Q: What does HSE06 give for a Va_Ca (q = 0) center in tetragonal Ca2RhIn8 [P4/mmm] (33-atom simulation cell, with respect to the elemental phases) (remark: doubtful: it includes the strain energy of another functional's geometry)?
A: The formation energy is 1.79 eV.

Task: estimate the HSE06 result for a neutral Ge vacancy (next to 1 Ge and 3 Si) in Ge4Si3C3 [Cm] (30-atom cell, from the pure elements) (remark: doubtful: it includes the strain energy of another functional's geometry).
Answer: formation energy -0.66 eV

Q: What does PBEsol give for a Va_Nb (q = 0) center (site 2 of 3) in triclinic Nb5C2 [P-1] (supercell size: 28 atoms, chemical potential limit: C-rich)?
A: The formation energy is 3.43 eV.

Task: estimate the r2SCAN result for a B_i (q = 0) center in orthorhombic WMo2Ru5 [Fmm2] (32-atom simulation cell, with respect to the elemental phases).
Answer: formation energy 0.08 eV

Task: estimate the WC result for a Fe_Mg (q = 0) center in orthorhombic MgFeAlO4 [Imma] (28-atom simulation cell, with respect to the elemental phases) (remark: doubtful: it includes the strain energy of another functional's geometry).
Answer: formation energy 3.55 eV

Task: estimate the TM result for a neutral Al-on-Hf antisite in Hf2GaAl3 [R-3m] (24-atom cell, from the pure elements) (remark: doubtful: it includes the strain energy of another functional's geometry).
Answer: formation energy 1.88 eV

Q: What does PBEsol give for a Va_O (q = 0) center (site 2 of 5) in monoclinic Sn3GeO5 [P2_1] (36-atom simulation cell, with respect to the elemental phases)?
A: The formation energy is 3.23 eV.

Task: estimate the PET-OMat-S (machine-learned potential) result for a Va_Nb (q = 0) center in cubic Nb3Mo5 [Im-3m] (supercell size: 32 atoms, chemical potential limit: Nb-rich).
Answer: formation energy 4.27 eV

Q: What does r2SCAN+rVV10 give for a H_i (q = 0) center in tetragonal phosphonium bromide (PH4Br) [P4/nmm] (48-atom simulation cell, with respect to the elemental phases) (remark: doubtful: it includes the strain energy of another functional's geometry)?
A: The formation energy is 2.43 eV.

Task: estimate the r2SCAN+D3(BJ) result for a neutral S vacancy (site 5 of 6) in Sn5S6Se4 [P3m1] (45-atom cell, from the pure elements).
Answer: formation energy 1.83 eV

Task: estimate the PET-OMat-S+D3(BJ) (machine-learned potential) result for a neutral Ga-on-In antisite (site 1 of 4) in In4GaAs4Sb [Imm2] (30-atom cell, from the pure elements).
Answer: formation energy -0.18 eV

Task: estimate the r2SCAN+SOC result for a Va_Ti (q = 0) center in tetragonal TiTaWRu [P4mm] (32-atom simulation cell, with respect to the elemental phases) (remark: doubtful: it includes the strain energy of another functional's geometry).
Answer: formation energy 4.73 eV

Q: What does r2SCAN+D3(BJ)-ATM give for a S_i (q = 0) center in monoclinic ordered Hf0.5Zr0.5S2 [C2/c] (36-atom simulation cell, with respect to the elemental phases) (remark: doubtful: it includes the strain energy of another functional's geometry)?
A: The formation energy is 1.27 eV.

Q: What does r2SCAN+SOC give for an As_P (q = 0) center (next to 3 As, 2 Nb and 1 Ta) in monoclinic ordered Ta0.5Nb0.5As1.25P0.75 [Cm] (36-atom simulation cell, with respect to the elemental phases) (remark: doubtful: it includes the strain energy of another functional's geometry)?
A: The formation energy is 0.27 eV.

Task: estimate the HSE06 result for a neutral Al vacancy (site 2 of 3) in IrRh4Al5 [P4/mmm] (40-atom cell, from the pure elements) (remark: doubtful: it includes the strain energy of another functional's geometry).
Answer: formation energy 2.61 eV

Q: What does HSE06 give for a Va_W (q = 0) center (next to 4 Mo and 4 W) in tetragonal W3Mo4 [I4/mmm] (supercell size: 35 atoms, chemical potential limit: W-rich) (remark: doubtful: it includes the strain energy of another functional's geometry)?
A: The formation energy is 3.97 eV.